{"formula": "trigonal HfMoCN", "sg": "P3m1, No. 156", "xc": "PET-OMat-S (machine-learned potential)", "bulk modulus B_0 [GPa]": 287}
{"formula": "trigonal SnSi₄C₅", "sg": "P3m1, No. 156", "xc": "GFN1-xTB (tight binding)", "bulk modulus B_0 [GPa]": 199}